Calculated properties

- monoclinic Y6Bi3Sb2Te in #12: r2SCAN+rVV10 interband part of Im ε(ω) at a photon energy of 0.5 eV 0.58, interband part of Im ε(ω) at a photon energy of 0.75 eV 0.70, interband part of Im ε(ω) at a photon energy of 1 eV 3.2, interband part of Im ε(ω) at a photon energy of 1.25 eV 7.4, interband part of Im ε(ω) at a photon energy of 1.5 eV 8.7, interband part of Im ε(ω) at a photon energy of 2 eV 11
- Ti4GaSiC2 in P-6m2: r²SCAN reflectivity at 450 nm 45 %, reflectivity at 550 nm 48 %, reflectivity at 633 nm 51 %, reflectivity at 650 nm 52 %
- orthorhombic carbon in #69: r2SCAN+rVV10 V_zz(C) 2.50 ×10²¹ V/m², C-site field-gradient asymmetry parameter 0.00
- tetragonal C2HK5N4 in #130: r2SCAN+rVV10 average Bader charge of K 0.82 e, average Bader charge of C 1.55 e, average Bader charge of N -1.61 e, average Bader charge of H -0.76 e
- orthorhombic Cs2CdI3Br in #71: r2SCAN+rVV10 CBM effective mass 0.48 m₀
- orthorhombic Fe3Sb2O4Br4 in #64: r2SCAN+U+rVV10 average Bader volume of Fe 12.0 Å³, average Bader volume of Sb 22.4 Å³, average Bader volume of O 14.4 Å³, average Bader volume of Br 35.9 Å³
- Na2USnSe4 in P2/m: r2SCAN+rVV10 effective hole mass parallel to b 0.63 m₀, hole effective mass at 6° from the normal to the ab plane 30 m₀
- trigonal Pr2TeS2 in #164: r2SCAN+rVV10 shifted to the HSE06 gap refractive index at 589 nm (E ⊥ c) 2.86, refractive index along the c axis at 589 nm 2.79
- CsLi3Sr4Cl12 in Im-3: r2SCAN+rVV10 energy separation between the two highest valence bands 0.00 eV
- tetragonal YZrP in #139: r²SCAN magnetization 0.083 T, P(E_F) -25 %
- trigonal K2Mn(PO4)2 in #147: r2SCAN+U Curie temperature (Tc) 1.6 K, molecular-field ordering temperature 2.8 K, T_CW 2.8 K, magnon bandwidth 0.72 meV, quadratic spin-wave dispersion coefficient 1.2 meV Å², exchange stiffness constant A_ex 0.01 pJ/m
- monoclinic Cs3Al2As3 in #11: r2SCAN+rVV10 electron effective mass at 3° from the normal to the ab plane 0.41 m₀, electron effective mass m_e* along the b direction 0.52 m₀, m_e* at 3° from a 0.72 m₀